DFT results

According to DFT (PBE), SnWS2Se2 (P3m1) (remark: doubtful: it includes the strain energy of another functional's geometry) has a ΔHf of -0.2 eV per atom.

At the DFT (PBEsol) level, BaO6PbSn2 (Cm, monoclinic) (remark: doubtful: it relaxed to a cell whose proportions differ from the given one's by over 8%) shows an atomic volume of 14 Å^3/atom.

According to DFT (PBE), AgW3 (P2/m, monoclinic) (+3% equibiaxial strain in (010)) has a maximum distance from W to its first-shell neighbors of 3.503 angstrom and a strain component in the direction normal to (010) of -2.751 %.

According to PBE+D4, CsCl-type caesium auride (+1.2% uniaxial deformation along [001]) (remark: without LO-TO splitting) has a highest optical phonon frequency at Γ of 56 1/cm.

At the DFT (PBEsol) level, As9Ga3In2Sc3Y (P31m, trigonal) shows an atomic volume of 21 Å^3/atom.

According to r2SCAN meta-GGA, WSi2 (tungsten silicide) (P6/mmm, hexagonal) (remark: doubtful: it includes the strain energy of another functional's geometry) has a ΔE (vs. P6222 phase) of 673.7 meV per atom.

According to DFT (PBEsol), Co2NiS2Sn2 (C2/m, monoclinic) (+2% uniaxial deformation along [001]) has an electronic DOS in a window of about ±0.2 eV centered on the Fermi energy of 0.766 states/eV per atom, a strain energy per atom of 2.629 meV per atom and a uniaxial normal stress (compression negative) of 2.759 GPa.

At the PET-OMat-S (machine-learned potential) level, CuAu-I ordered In0.5Ga0.5As (P-4m2, tetragonal) shows a compression modulus of 52 GPa.

At the DFT (PBEsol) level, CuNb2Ru (P4/mmm, tetragonal) shows an atomic volume of 15 Å^3/atom.

At the DFT (PBEsol) level, ordered Sc0.6Al0.4N (R-3m, rhombohedral) shows an atomic volume of 10 Å^3/atom.

At the PET-OMat-S (machine-learned potential) level, zinc-blende InP (F-43m) (-1% uniaxial strain along [110]) shows a wavenumber of the lowest-lying optical phonon at the Brillouin zone centre (negative if imaginary) of 284.6 1/cm.

According to PBE+D3, Ga2InN3 (C222, orthorhombic) (remark: doubtful: it includes the strain energy of another functional's geometry) has a ΔHf of -0.3 eV per atom.

According to r2SCAN meta-GGA, a sheet of Bi2SeTe2 (remark: doubtful) has a VBM depth below vacuum of 6.1 eV.

At the DFT (PBEsol) level, AlBi2FeO6 (C2/m, monoclinic) (at a pressure of 8 GPa) shows an electronic DOS in a window of about ±0.2 eV centered on the Fermi energy of 0.274 states/eV per atom and a spin polarisation in the vicinity of the Fermi level of -59.08 %.

At the PET-OMat-S (machine-learned potential) level, IrTa2 (I4/mcm, tetragonal) shows a G_Hill of 70.34 GPa, a VRH Young's modulus of 191.8 GPa, an elastic stiffness coefficient c11 of 329.9 GPa, an elastic stiffness coefficient c12 of 228.6 GPa, an elastic stiffness coefficient c13 of 137.7 GPa and an elastic stiffness coefficient c33 of 440.0 GPa.

At the DFT (PBE) level, ZrSi5N8 (Pm) shows a D_calc of 3.491 g cm⁻³, a mean NN distance of 1.761 angstrom, an a-axis length of 7.829 angstrom, a lattice parameter b of 3.004 angstrom, a c-axis length of 7.881 angstrom and an interaxial angle β in the conventional cell of 118.1 °.

At the SevenNet-0 (machine-learned potential) level, Zn3O4 (Fd-3m) shows a compression modulus of 147 GPa.

At the PBE0@PBE level, As2Ga6P3Sb (Cm, monoclinic) shows a calculated E_gap of 1.7 eV.

At the RPBE level, Hf2O9SnSr3 (P4/mmm, tetragonal) (applied [110]–[001] shear of +3.6%) shows a conduction-band effective mass of 0.42 m0.

According to HSE06 hybrid DFT, Ga2In2Se3Te (P3m1, trigonal) (+0.5% equibiaxial strain in (0001)) has a calculated direct gap Eg,dir of 0.580 eV.

According to DFT (PBEsol), Ge2Pb3Se5 (R-3m, rhombohedral) (at a pressure of 1 GPa) has an atomic volume of 25 Å^3/atom.

According to HSE06@PBE, Rb3NbSe4 (I-42m) has a calculated direct gap Eg,dir of 3.149 eV.

According to vdW-DF, PbSnTe2 (P4/mmm, tetragonal) (+1.5% uniaxial deformation along [100], cell otherwise fixed) has a wavenumber of the lowest-lying optical phonon at the Brillouin zone centre (negative if imaginary) of -66.97 1/cm.

At the MACE-MPA-0 (machine-learned potential) level, Au2Cu2InSb (I4mm) shows an elastic stiffness coefficient c44 of 18.55 GPa, a Poisson's ratio (Voigt–Reuss–Hill average) of 0.387, a longitudinal acoustic velocity (polycrystalline average) of 3.113 km s⁻¹, a transverse sound velocity vt of the polycrystalline aggregate of 1.337 km s⁻¹ and an elastic Debye temperature θD of 168.9 K.

At the DFT-LDA level, Si2C3 (I-4m2) (+1.2% uniaxial strain along [001]) shows a hole conductivity effective mass (directional harmonic mean) of 0.549 m0, a strain energy per atom of 1.857 meV per atom and a uniaxial normal stress (compression negative) of 5.456 GPa.

According to PW91, CoMnPd3Pt3 (Pmm2, orthorhombic) has an electronic DOS in a window of about ±0.2 eV centered on the Fermi energy of 1.117 states/eV per atom, a spin polarisation in the vicinity of the Fermi level of -31.94 % and a largest local spin magnetic moment μ_spin of 3.886 μB.

According to r2SCAN+D3(BJ), BiGaSe2Te (R3m, rhombohedral) has an electronic DOS g(EF) of 0.028 states/eV per atom.

At the DFT (PBEsol) level, La2Sc2SiSn (I4mm, tetragonal) (+0.5% equibiaxial strain in (001)) shows an atomic volume of 26 Å^3/atom.

At the BLYP level, ThO2 (thorium(IV) oxide) (Pnma, orthorhombic) shows a calculated E_gap of 3.8 eV. As measured, ThO2 (Fm-3m) has a band gap of 5.5 eV (approximate).

According to SevenNet-0 (machine-learned potential), O6SnSrTi2 (Fm-3m, cubic) has a wavenumber of the lowest-lying optical phonon at the Brillouin zone centre (negative if imaginary) of -191.8 1/cm.

At the rev-vdW-DF2 level, WMoS2Se2 (P-6m2) (+3.6% biaxial strain in the (0001) plane, other dimensions held) (remark: without LO-TO splitting) shows a highest optical phonon frequency at Γ of 428 1/cm.

According to r2SCAN meta-GGA, Cd6Te5Se (P31m) has an atomic volume of 34 Å^3/atom.